Computed values

r2SCAN+U predicts that ZnCrSiO5 (P-1) has a second-order elastic constant C11 of 245 GPa, a second-order elastic constant C12 of 90.7 GPa, a second-order elastic constant C13 of 101 GPa, a second-order elastic constant C22 of 249 GPa, a second-order elastic constant C23 of 105 GPa and a second-order elastic constant C33 of 254 GPa.
r2SCAN+rVV10 predicts that SnSeS (Pmn2_1) has a second-order elastic constant C11 of 121 GPa, a second-order elastic constant C12 of 32.3 GPa, a second-order elastic constant C13 of 10.9 GPa, a second-order elastic constant C22 of 122 GPa, a second-order elastic constant C23 of 11.2 GPa and a second-order elastic constant C33 of 26.9 GPa.